* 4H-SiC (P63mc), Sr on Si's site, 4H polytype, quasi-cubic (k) Si site, charge -2, no free-carrier scattering, 1e20 defects/cm³: PBEsol (partly with r2SCAN force constants) + T-matrix and Boltzmann transport (remark: the same calculation in r2SCAN missed its lab check on dopants that give free carriers; the defect's scattering is probably a little low; from a small supercell, whose images affect the defect strongly) mean phonon-defect scattering rate (2 THz) 4.2 ns⁻¹, mean phonon-defect scattering rate (3 THz) 860 ns⁻¹, mean phonon-defect scattering rate (4 THz) 85 ns⁻¹, mean phonon-defect scattering rate (6 THz) 70 ns⁻¹, mean phonon-defect scattering rate (8 THz) 130 ns⁻¹, mean phonon-defect scattering rate (12 THz) 110 ns⁻¹